compound & space group & system & method & remark & classical activation energy for hole capture at charge 0, from the CC diagram [eV] & activation barrier for capture of a hole at charge 0, Marcus model [eV] \\
\hline
monoclinic hafnium dioxide & P2$_{1}$/c & Ti–Li defect pair (Ti$_{\mathrm{Hf}}$–Li$_{\mathrm{i}}$), spin-polarized, total moment 0 μB at charge state +1 and 1 μB at charge state 0 & HSE06 & the host also self-traps holes; such barriers missed their lab check, and real ones can be far lower & 1.90 & 1.23 \\